formula  symmetry  functional  remark  formation energy referenced to the I4̄ phases of CdZn₄O₅ and CdMg₄O₅ [meV/atom]
CdMg₃ZnO₅  No. 1  HSE06 hybrid DFT  doubtful: it includes the strain energy of another functional's geometry  -4.454